Calculated properties

1. tetragonal Ca2Pd4Sn3Sb (No. 115): DFT (r2SCAN) free-carrier plasma energy without interband screening 4.73 eV, lowest principal unscreened plasma frequency 2.79 eV, lowest plasmon energy 11.88 eV, plasmonic quality factor −ε1/ε2 at 633 nm 0.99, percentage of solar radiation absorbed by an opaque slab 33 %, luminous transmittance of a 10 nm thick film 46 %
2. rhombohedral SnNbSe2 (No. 166): DFT (r2SCAN) Nb–Se nearest-neighbor distance 2.60 Å, Sn–Se nearest-neighbor distance 2.97 Å
3. monoclinic Nb2SiTe4 (No. 14): r²SCAN+rVV10 principal EFG component Vzz at the Si site -7.13 ×10²¹ V/m², Si quadrupolar asymmetry parameter ηQ 0.57
4. Cu2ZnIn2S5 (Cm): DFT (r2SCAN) average QTAIM charge of Cu 0.53 e, average QTAIM charge of Zn 0.95 e, average QTAIM charge of In 1.31 e, average QTAIM charge of S -0.92 e
5. orthorhombic K5AgO2Cl2 (No. 65): hybrid DFT (HSE06) calculated energy band gap 3.3 eV
6. C20H22Br2I2N8O4S2 (P-1): r²SCAN+rVV10 ΔE(VB1–VB2) 0.06 eV
7. monoclinic Ca3MgZn3 (No. 12): DFT (r2SCAN) real relative permittivity (n² − k²) at 633 nm -13, ε″(633 nm) 7.7
8. tetragonal Rh3PdZn4 (No. 139): DFT (r2SCAN) mean Rh Bader volume 16.3 Å³, mean Pd Bader volume 16.1 Å³, mean Zn Bader volume 10.6 Å³
9. orthorhombic Mg6Zn2In (No. 71): DFT (r2SCAN) energy width ΔE of the hyperbolic window 0.00 eV, mean ε2 over 800–2500 nm (interband only, no Drude term) 72
10. CuSnF6 (P-1): DFT (r2SCAN) elastic constant C44 33.6 GPa, elastic constant C55 34.8 GPa, elastic constant C66 24.9 GPa, elastic constant C14 17.8 GPa, elastic constant C15 2.2 GPa, elastic constant C16 5.5 GPa
11. triclinic C15H13AgN8O3 (No. 2): r²SCAN+rVV10 mean Ag Bader volume 21.2 Å³, mean C Bader volume 10.4 Å³, mean O Bader volume 15.9 Å³, mean N Bader volume 12.3 Å³, mean H Bader volume 6.0 Å³
12. Cs3Cr2Cl9 (P63/mmc): r²SCAN+U+rVV10 ratio of bulk modulus to shear modulus 1.72, compressional wave velocity 2.88 km s⁻¹, transverse elastic wave velocity vt 1.65 km s⁻¹, vm 1.83 km s⁻¹, ΘD 179 K, glass limit of κ_lat 0.37 W m-1 K-1